{"compound": "layered hexagonal AlN alloyed with Mg and Si (16.7% and 16.7% of the cation sublattice, respectively), flat layers imposed", "system": "-2% biaxial strain relative to the wurtzite phase's (0001) plane, one Al32Mg8Si8N48 SQS cell", "method": "r2SCAN+rVV10", "average AIM (Bader) charge of Al [e]": 2.52, "average AIM (Bader) charge of Mg [e]": 1.70, "average AIM (Bader) charge of Si [e]": 3.18, "average AIM (Bader) charge of N [e]": -2.49}